initial complex formed between Ta(NH2)I4 and NH3 in the gas phase before protolytic cleavage to Ta(NH2)2I3 and HI, 2S+1 = 1 by r²SCAN-D4//ωB97X-D3(BJ) (remark: not checked against measurements) => enthalpy at 298 K relative to the separated reactants -90.1 kJ/mol
intermediate formed when CuI undergoes gas-phase ligand exchange with AlH(CH3)2 to yield CuH and Al(CH3)2I, singlet state, after bond formation but before bond cleavage by PBE0-D3(BJ)//ωB97X-D3(BJ) (remark: not checked against measurements) => enthalpy at 298 K relative to the separated reactants -168.7 kJ/mol
reactant complex of the gas-phase oxidative addition Ir(C2H4)(acac) + SiH2Cl2 → IrH(SiHCl2)(C2H4)(acac), singlet; acac: acetylacetonate by ωB97M-V//ωB97X-D3(BJ) (remark: not checked against measurements) => enthalpy at 298 K relative to the separated reactants -189.9 kJ/mol
reactant complex of the gas-phase addition Nb((CH3)3CN)(N(CH3)2)3 + BH3 → NbH(BH2NC(CH3)3)(N(CH3)2)3, 2S+1 = 1 by ωB97M-V//ωB97X-D3(BJ) (remark: not checked against measurements) => enthalpy at 298 K relative to the separated reactants -193.2 kJ/mol
complex of Sn(CH3)2Cl2 with Al(CH3)2Cl formed when Sn(CH3)Cl3 and Al(CH3)3 exchange ligands in the gas phase, 2S+1 = 1 by PW6B95-D3(BJ)//ωB97X-D3(BJ) (remark: not checked against measurements) => enthalpy at 298 K relative to the separated reactants -154.4 kJ/mol
reactant complex of the gas-phase reaction MoCp2 + cyclo[NHSiH2NHSiH2] → MoH(cyclo[NSiH2NHSiH2])Cp2, triplet; second reactant: a molecular model of a silazane ring of two Si; surface modeled: silicon nitride by PW6B95-D3(BJ)//ωB97X-D3(BJ) (remark: not checked against measurements; a structure keeps a stray imaginary mode) => enthalpy at 298 K relative to the separated reactants -24.3 kJ/mol
an intermediate of the gas-phase ligand exchange WBr5 + AlI3 → WBr4I + AlBrI2, doublet, with both the old and the new bonds by PBE0-D3(BJ)//ωB97X-D3(BJ) (remark: not checked against measurements; strong spin-orbit coupling is left out) => enthalpy at 298 K relative to the separated reactants -102.8 kJ/mol
reactant complex of the gas-phase reaction Hf(CH3)2Cp2 + Si(OH)3(Si(OH)3) → Hf(Si(OH)3)(CH3)2Cp + Si(OH)3(cyclo[CHCHCHCHCH]), singlet; second reactant: a molecular model of an oxygen vacancy, which is an Si-Si bond; surface modeled: silica by ωB97M-V//ωB97X-D3(BJ) (remark: not checked against measurements) => enthalpy at 298 K relative to the separated reactants -29.4 kJ/mol
intermediate of the gas-phase ligand exchange CoCp2 + Al(CH3)3 → Co(CH3)Cp + Al(CH3)2Cp, doublet, old and new bonds simultaneously present by PBE0-D3(BJ)//ωB97X-D3(BJ) (remark: not checked against measurements) => enthalpy at 298 K relative to the separated reactants 12.5 kJ/mol
an intermediate of the gas-phase ligand exchange PtH(CH3)(cod) + SiH4 → PtH2(cod) + SiH3CH3, singlet, whose only reacting bonds are the old Pt-C and the new Pt-H; cod: 1,5-cyclooctadiene by ωB97M-V//ωB97X-D3(BJ) (remark: not checked against measurements) => enthalpy at 298 K relative to the separated reactants -19.6 kJ/mol
reactant complex of the gas-phase protolysis Cu(dmap)2 + H2O2 → Cu(dmap)(OOH) + Hdmap, doublet; Hdmap: 1-dimethylamino-2-propanol, dmap: 1-dimethylamino-2-propoxide by ωB97M-V//ωB97X-D3(BJ) (remark: not checked against measurements) => enthalpy at 298 K relative to the separated reactants -64.8 kJ/mol
reactant complex of the gas-phase oxidative addition Ru(Me-amd)2(CO) + N2H4 → Ru(Me-amd)2(NH2)2(CO), singlet; Me-amd: N,N'-dimethylacetamidinate by r²SCAN-D4//ωB97X-D3(BJ) (remark: not checked against measurements) => enthalpy at 298 K relative to the separated reactants -116.4 kJ/mol
product complex of the gas-phase silylation Cu(iPr-amd) + SiHCl3 → Cu(SiCl3) + HiPr-amd, singlet; HiPr-amd: N,N'-diisopropylacetamidine, iPr-amd: N,N'-diisopropylacetamidinate by ωB97M-V//ωB97X-D3(BJ) (remark: not checked against measurements) => enthalpy at 298 K relative to the separated reactants -204.4 kJ/mol
reactant complex of the gas-phase ligand exchange Cu(iPr-amd) + Al(N(CH3)2)3 → Cu(N(CH3)2) + Al(N(CH3)2)2(iPr-amd), singlet; iPr-amd: N,N'-diisopropylacetamidinate by r²SCAN-D4//ωB97X-D3(BJ) (remark: not checked against measurements) => enthalpy at 298 K relative to the separated reactants -188.8 kJ/mol
initial complex formed between Hf(OH)3Cl and H2O in the gas phase before protolytic cleavage to Hf(OH)4 and HCl, 2S+1 = 1 by ωB97M-V//ωB97X-D3(BJ) (remark: not checked against measurements) => enthalpy at 298 K relative to the separated reactants -56.7 kJ/mol
the reactant complex of the gas-phase ligand exchange PtH(CH3)2Cp + BH3 → PtH2(CH3)Cp + BH2CH3, singlet by r²SCAN-D4//ωB97X-D3(BJ) (remark: not checked against measurements) => enthalpy at 298 K relative to the separated reactants -54.0 kJ/mol
product complex of the gas-phase protonolysis Sc(N(CH3)2)3 + HBr → Sc(N(CH3)2)2Br + HN(CH3)2, 2S+1 = 1 by PBE0-D3(BJ)//ωB97X-D3(BJ) (remark: not checked against measurements) => enthalpy at 298 K relative to the separated reactants -267.4 kJ/mol
reactant complex of the gas-phase protolysis TaH2(CH3O)Cp2 + CH3OH → TaH(CH3O)2Cp2 + H2, 2S+1 = 1 by PBE0-D3(BJ)//ωB97X-D3(BJ) (remark: not checked against measurements) => enthalpy at 298 K relative to the separated reactants -45.5 kJ/mol
reactant complex of the gas-phase oxidative addition Cu(acac) + CH3OH → CuH(CH3O)(acac), singlet; acac: acetylacetonate by PW6B95-D3(BJ)//ωB97X-D3(BJ) (remark: not checked against measurements) => enthalpy at 298 K relative to the separated reactants -68.6 kJ/mol
initial complex formed between Ti(OH)3Br and H2O in the gas phase before protolytic cleavage to Ti(OH)4 and HBr, 2S+1 = 1 by ωB97M-V//ωB97X-D3(BJ) (remark: not checked against measurements) => enthalpy at 298 K relative to the separated reactants -38.5 kJ/mol
the reactant complex of the gas-phase oxidative addition RhCp(CO) + HF → RhHCpF(CO), singlet by ωB97M-V//ωB97X-D3(BJ) (remark: not checked against measurements) => enthalpy at 298 K relative to the separated reactants -34.0 kJ/mol
reactant complex of the gas-phase abstraction Ir(acac)(CO)2 + O → Ir(CH3C(O)CHC(CH2)O)(CO)2 + OH, triplet; acac: acetylacetonate by r²SCAN-D4//ωB97X-D3(BJ) (remark: not checked against measurements) => enthalpy at 298 K relative to the separated reactants -127.1 kJ/mol
pre-reactive complex in the gas-phase reaction of ZrCl4 with (CH3)2NNH2 forming Zr(CH3N(CH3)NH)Cl3 and HCl, 2S+1 = 1 by PBE0-D3(BJ)//ωB97X-D3(BJ) (remark: not checked against measurements) => enthalpy at 298 K relative to the separated reactants -103.2 kJ/mol
the reactant complex of the gas-phase ligand exchange InF3 + SiCl(CH3)3 → InClF2 + SiF(CH3)3, singlet by ωB97M-V//ωB97X-D3(BJ) (remark: not checked against measurements) => enthalpy at 298 K relative to the separated reactants -82.9 kJ/mol